r2SCAN run on Hf₄InSn (P4/mcc), Nb_Hf, sublattice concentration 1/16 finished: density of states within about 0.4 eV of the Fermi level = 0.597 states/eV per atom
rMS-RPBEl run on Ti₃FeAl₃Si₂ (P31m), Ga_Si, sublattice concentration 1/6 finished: density of states within about 0.4 eV of the Fermi level = 0.660 states/eV per atom
r2SCAN run on Fr₂MoCl₆ (Fm3̄m), V_Fr⁰, cell size N_atoms = 36 (remark: doubtful: the cells may differ in a second way, such as a distortion that only some of them made, so their differences needn't come from the stated change) finished: density of states within about 0.4 eV of the Fermi level = 0.357 states/eV per atom
HSE06 run on Ni₈In₂P (P4/mmm), As_P, sublattice concentration 1/4 finished: density of states within about 0.4 eV of the Fermi level = 0.378 states/eV per atom